First-principles data

Formula	Case	Theory	Remark	Result
CH2C(O)CHC(CH)O(a) → CH2C(O)CHC(C)O(a) + H(a) on the Mo(321) facet	-	r2SCAN+rVV10//rev-vdW-DF2	not checked against measurements	reaction energy for separately adsorbed reactants and products -0.69 eV
amorphous Sc2O3	reaction Sc-O + H2O → Sc-OH + H-O of one molecule with one Sc-O bond, at one 2.31 Å bond picked as typical, with the attacked Sc bonded to 7 O, and the leaving O to 4 Sc at angles of 90°, 100° and 132° to the bond	rev-vdW-DF2 on r2SCAN+rVV10 geometries	the same calculation in r2SCAN+rVV10 missed its lab check on reaction energies; a learned potential made the glass; other bonds change too; the search is unsure in glasses with a metal	reaction energy relative to the gas-phase molecule and the pristine glass (negative = exothermic) 1.41 eV
the reaction CH3C* → CH3* + C* on Cu(111)	-	rev-vdW-DF2	not checked against measurements	reaction energy for separately adsorbed reactants and products 1.87 eV
the reaction CH3C(C)O* → CH3CO* + C* on Co(0001)	-	RPBE//rev-vdW-DF2	not checked against measurements	reaction energy for separately adsorbed reactants and products 0.59 eV
amorphous HfO2 surface bearing 6.7 OH groups per nm²	reaction O-[C3H9Si]* + HfCp(NMe2)3 → O-Hf(C5H5)(NMe2)2* + [C3H9Si]NMe2 (HfCp(NMe2)3 = (cyclopentadienyl)tris(dimethylamido)hafnium) at a full inhibitor layer of (dimethylamino)trimethylsilane (bound by SiMe3(NMe2) + H* → SiC3H9* + C2H7N; 2.5 per nm²), slab cell with a surface area of 1.19 nm²	ωB97M-V//r2SCAN+rVV10	not checked against measurements; one patch of a glass that a learned potential made; other bonds change too; the separated products may be too high	reaction energy to the fully separated products, referenced to the separated reactants -0.19 eV
surface step cyclo[C(CH2CH3)(SiH3)CHCHCHCH]* → cyclo[C(CH2CH3)(SiH2)CHCHCHCH]* + H* on the Ru/Si-terminated CsCl-type RuSi(110) surface	-	optB88-vdW//rev-vdW-DF2	not checked against measurements	reaction energy for separately adsorbed reactants and products -0.04 eV
reaction Ir(chd)* + O* → Ir* + cyclo[CH(O)CHCH2CH2CHCH]* on Ir(211)	chd: 1,3-cyclohexadiene	RPBE//rev-vdW-DF2	this method puts whole depositions too far uphill	reaction energy for separately adsorbed reactants and products 1.42 eV
amorphous SiO2 surface bearing 4.1 OH groups per nm²	reaction [C2H3O2]* + HfCp(NMe2)3 → NMe2* + [C2H3O2]Hf(C5H5)(NMe2)2 (HfCp(NMe2)3 = (cyclopentadienyl)tris(dimethylamido)hafnium) at a full inhibitor layer of acetic acid (bound by AcOH + OH* → C2H3O2* + H2O; 3.4 per nm²), slab cell with a surface area of 1.45 nm²	rev-vdW-DF2//r2SCAN+rVV10	not checked against measurements; one patch of a glass that a learned potential made; the slab has a lower form	final-state energy with products adsorbed, relative to reactants at infinite separation -1.17 eV
amorphous Al2O3 with 7.2 OH per nm²	reaction O-[C3H7Cl2Si]* + MoO2Cl2 → O-MoOCl2(O[C3H7Cl2Si])* at a full inhibitor layer of trichloro(propyl)silane (bound by Si(nPr)Cl3 + H* → SiC3H7Cl2* + HCl; 2.7 per nm²), less one molecule per cell,, 1.11 nm² cell	r2SCAN+rVV10	not checked against measurements; one patch of a glass that a learned potential made; the slab has a lower form	final-state energy with products adsorbed, relative to reactants at infinite separation -0.88 eV
reaction Mo(N(CH3)2)(NH3)* → Mo(N(CH3)2)(NH2)* + H* on Mo/N-terminated β-Mo2N(001)	-	RPBE//rev-vdW-DF2	this method puts whole depositions too far uphill	reaction energy for separately adsorbed reactants and products -0.85 eV
reaction Ru(hfac)2(CO)* → Ru(hfac)2* + CO* on Ru(0001)	hfac: hexafluoroacetylacetonate	optB88-vdW//rev-vdW-DF2	this method puts whole depositions too far uphill	reaction energy for separately adsorbed reactants and products -0.26 eV
amorphous Si3N4 with 4.3 NH2 and 4.3 NH per nm²	reaction [C2H3O2]* + HfCp(NMe2)3 → NMe2* + [C2H3O2]Hf(C5H5)(NMe2)2 (HfCp(NMe2)3 = (cyclopentadienyl)tris(dimethylamido)hafnium) at a full inhibitor layer of acetic acid (bound by AcOH + NH2* → C2H3O2* + NH3; 4.3 per nm²), 1.16 nm² cell	HSE06-D3(BJ)//r2SCAN+rVV10	not checked against measurements; its edge-sharing tetrahedra may be unusually reactive; one patch of a glass that a learned potential made; the slab has a lower form	final-state energy with products adsorbed, relative to reactants at infinite separation -1.11 eV; reaction energy to the fully separated products, referenced to the separated reactants -0.67 eV
the reaction RuH(PF3)* → RuH* + PF3* on Al-terminated RuAl(100)	-	optB88-vdW//rev-vdW-DF2	this method puts whole depositions too far uphill; an adsorbate has partly split	reaction energy for separately adsorbed reactants and products 0.18 eV
unpassivated surface of amorphous InGaZnO4	etch step COF2(g) → COF (on 1 Ga and 1 O) + F (on 2 Zn) (COF2 breaking its C-F bond), 1.16 nm² slab model	rev-vdW-DF2//r2SCAN+rVV10	not checked against measurements; one patch of a glass that a learned potential made	ΔE (separated reactants → product) -1.51 eV
otherwise clean silicon (001) surface with (2×1) terraces separated by rebonded SB steps	reaction CH3* + H* → CH4(g) (recombinative desorption) at two neighbouring rebonded atoms at a step's foot (Si-CH3 and Ge-H), lateral cell area of 4.73 nm²	RPBE//r2SCAN+rVV10	not checked against measurements; other bonds change too; the steps were kept buckled, though a level form with spins is lower in some methods	reaction energy including product desorption 0.89 eV; energy change of reaction up to the adsorbed products 0.94 eV; E_des (product) -0.05 eV
hydroxylated monoclinic ZrO2(-111), with 4.5 bridging OH per nm²	reaction O-H* + Ru(dmbd)(CO)3 → O-Ru(CO)3(dmbd·H)* (Ru(dmbd)(CO)3 = tricarbonyl(2,3-dimethylbutadiene)ruthenium), 1.33 nm² cell	optB88-vdW//r2SCAN+rVV10	not checked against measurements	ΔE_rxn (separated reactants → adsorbed products, surface annealed) -0.60 eV